Computed values

Mn2Ni4GaGe (R-3m), transition: Curie / PBE force theorem / force-theorem Weiss temperature: 571 K / spin-wave bandwidth (magnetic force theorem): 94 meV / D_sw (magnetic force theorem): 293 meV Å²